{"compound": "amorphous In-Ga-Zn-O (In:Ga:Zn = 3:2:1)", "system": "O atom (bonded to 3 In and 1 Ga; to 2 In and 1 Ga without the defect; 2.51 Å from the defect) at interstitial H (charge -1; as H on metal; nearest metals In at 1.9 Å, In at 2.0 Å, Ga at 2.8 Å, Ga at 3.0 Å and In at 3.5 Å)", "method": "r2SCAN", "remark": "such values missed their lab check; a learned potential made the glass; the structure isn't a minimum in HSE06; usually not the lowest form at this charge", "¹⁷O quadrupole coupling C_Q (eQV_zz/h) [MHz]": -2.90, "EFG asymmetry parameter η": 0.79}
{"compound": "a-Ga2O3", "system": "O atom (bonded to 3 Ga; 2.34 Å from the defect) at an O vacancy (charge +2; the missing O was bonded to 3 Ga; nearest metals Ga at 2.6 Å, Ga at 2.8 Å, Ga at 2.8 Å, Ga at 3.0 Å and Ga at 3.2 Å)", "method": "r2SCAN", "remark": "such values missed their lab check; a learned potential made the glass", "¹⁷O quadrupole coupling C_Q (eQV_zz/h) [MHz]": 6.12, "EFG asymmetry parameter η": 0.32}
{"compound": "amorphous InGaZnO4 of low density (4.75 g/cm³)", "system": "O atom (bonded to 1 Ga and 2 Zn; 3.71 Å from the defect) at interstitial H (charge +1; as a hydroxyl; nearest metals Ga at 2.4 Å, Zn at 2.5 Å, Zn at 2.7 Å, Zn at 2.7 Å and Zn at 3.2 Å)", "method": "r2SCAN", "remark": "such values missed their lab check; a learned potential made the glass", "¹⁷O quadrupole coupling C_Q (eQV_zz/h) [MHz]": 5.50, "EFG asymmetry parameter η": 0.47}
{"compound": "amorphous InZnO_x (In/Zn = 1/5)", "system": "O atom (bonded to 4 Zn; 2.89 Å from the defect) at interstitial H (charge +1; as a hydroxyl; nearest metals Zn at 2.4 Å, Zn at 2.5 Å, Zn at 2.5 Å, Zn at 2.6 Å and Zn at 2.7 Å)", "method": "r2SCAN", "remark": "such values missed their lab check; a learned potential made the glass; includes a lasting rearrangement of the glass", "¹⁷O quadrupole coupling C_Q (eQV_zz/h) [MHz]": -2.19, "EFG asymmetry parameter η": 0.88}
{"compound": "amorphous In-Ga-Zn-O (In:Ga:Zn = 1:3:2)", "system": "O atom (bonded to 1 In, 1 Ga and 1 Zn; to 2 In, 1 Ga and 1 Zn without the defect; 1.43 Å from the defect) at interstitial H (charge -1; as a hydroxyl; nearest metals Ga at 2.4 Å, Ga at 2.4 Å, In at 2.6 Å, In at 2.6 Å and Ga at 3.0 Å)", "method": "LAK on r2SCAN geometries", "remark": "such values missed their lab check; a learned potential made the glass; it may ionize in a larger cell; metals trap two of the electrons, and in HSE06 such forms are almost never as stable as charge +1", "¹⁷O quadrupole coupling C_Q (eQV_zz/h) [MHz]": -1.76}
{"compound": "amorphous InZnO_x (In/Zn = 5/1)", "system": "O atom (bonded to 4 In at 2.17 to 2.31 Å) (the higher in coupling of 2 such), defect-free, quenched sample 2", "method": "HSE06 on r2SCAN geometries", "remark": "such values missed their lab check; a learned potential made the glass; the sign means little, as η is near 1", "¹⁷O quadrupole coupling C_Q (eQV_zz/h) [MHz]": 1.82}
{"compound": "amorphous InGaO_x (In/Ga = 3/1)", "system": "O atom (bonded to 3 In and 1 Ga at 1.82 to 2.34 Å), defect-free, quenched sample 3", "method": "r2SCAN", "remark": "such values missed their lab check; a learned potential made the glass", "¹⁷O quadrupole coupling C_Q (eQV_zz/h) [MHz]": -1.82, "EFG asymmetry parameter η": 0.89}
{"compound": "amorphous In-Ga-Zn-O (In:Ga:Zn = 2:2:1)", "system": "O atom (bonded to 2 In and 1 Ga; 3.04 Å from the defect) at interstitial H (charge -1; as H on metal; nearest metals In at 2.0 Å, Ga at 2.1 Å, In at 2.2 Å, Ga at 2.6 Å and Ga at 3.0 Å)", "method": "HSE06 on r2SCAN geometries", "remark": "such values missed their lab check; a learned potential made the glass; usually not the lowest form at this charge", "¹⁷O quadrupole coupling C_Q (eQV_zz/h) [MHz]": 5.67}